Simulation summary

fluorinated wurtzite ZnO(10-10), with 11.9 F per nm², surface Zn atom (bonded to 2 O and 2 F, and to F of the adsorbate; 2.7 Å below the adsorbate-free surface's top heavy atom) beside reacted HF (split into F (on Zn) and H (on O)), coverage 0.75 per nm²; r²SCAN on r²SCAN+rVV10 geometries (remark: the surface is metastable, as it has a lower form; other products may be lower); Bader charge of Zn (ground state): 1.40 e; Bader charge of Zn (with the core hole, counting its charge): 2.02 e
bare rutile-phase TiO2 (110) substrate, Zn atom (in C2H5Zn; bonded to C, and to 2 O of the surface) of the adsorbed product of the step ZnEt2 → ZnEt* + Et*, 0.87 nm⁻² coverage; r²SCAN on r²SCAN+rVV10 geometries (remark: the product may have lower forms); Bader charge of Zn (ground state): 1.02 e; Bader charge of Zn (with the core hole, counting its charge): 1.59 e; adsorbate's gain of Bader electrons with the core hole (which overstates the charge transfer): 0.22
Ni2Si (space group Pnma), added Zn atom, having taken the site of one Si, which it pushed off; DFT-r2SCAN; Bader charge of Zn: 0.34 e; magnetic moment of Zn: 0 μB; relaxation volume: 20.0 Å³; shortest Zn-Ni distance: 2.35 Å; shortest Zn-Si distance: 2.53 Å
intermetallic RuTi (space group Pm-3m), Zn(Ru) center; DFT-r2SCAN; Bader charge of Zn: -0.58 e; magnetic moment of Zn: 0 μB; relaxation volume: 1.4 Å³; shortest Zn-Ti distance: 2.67 Å; shortest Zn-Ru distance: 3.05 Å